{"compound": "orthorhombic SrCaZnBiAs", "space_group": "Cmc2₁", "method": "PET-OMat-S (machine-learned potential)", "transverse speed of sound in a polycrystal [km/s]": 2.130, "elastic Debye temperature [K]": 229.6}
{"compound": "Be2CdZn3Se6", "space_group": "P3m1", "method": "PBEsol", "elastic Debye temperature [K]": 283.6}
{"compound": "trigonal titanium tungsten vanadium carbide TiWVC₃", "space_group": "P3m1", "system": "under biaxial strain of -0.5% in the (10-10) plane", "method": "r2SCAN", "lowest optical phonon at the zone centre (negative if imaginary) [cm⁻¹]": 107.4}
{"compound": "orthorhombic titanium tin oxide TiSn₃O₈", "space_group": "C222", "method": "PBEsol", "volume [Å³/atom]": 13.2}